Computed values

| Crystal | System | Method | Remark | BE(Ru 3d5/2) relative to the Fermi edge with single-line experimental calibration [eV] | ΔBE(Ru 3d5/2) vs. the substrate peak [eV] |
|---|---|---|---|---|---|
| Ru(0001) with 1 ML of H in fcc sites | surface Ru atom (bonded to 2 H and 9 Ru, and to S of the adsorbate; 0.1 Å above the adsorbate-free surface's top heavy atom; one of 2 alike) beside intact adsorbed SO2, adsorbate coverage of 0.99 per nm² | PBEsol ΔSCF on r²SCAN+rVV10 geometries | a bond of the surface opens | 279.79 | -0.20 |